Simulation summary

Q: What does r2SCAN+rVV10 give for trigonal Ba6P3Br2Cl (P-3m1)?
A: The hole effective mass m_h* in the (001) plane is 3.3 m0 and the effective mass of holes in the c direction is 15 m0.

Task: estimate the r2SCAN+rVV10 result for triclinic InSe3 (P1).
Answer: m_h* (2° from a) 0.36 m0, hole effective mass m_h* at 3° from [001] 3.7 m0 and effective mass of holes at 3° to the ac-plane normal 26 m0

Task: estimate the r2SCAN+rVV10 result for triclinic C7H4FeN3O2S2 (P-1).
Answer: hole effective mass m_h* at 11° from [001] 15 m0, hole mass along an axis tilted 13° from [1−10] 23 m0 and hole mass along an axis tilted 26° from [110] 45 m0

Q: What does r2SCAN+rVV10 give for triclinic C4H8Li2N8O10 (P-1)?
A: The hole mass m_h at 5° off the b-axis is 3.9 m0, the m_h* (4° from a) is 10 m0 and the m_h at 2° to the (001) plane normal is 22 m0.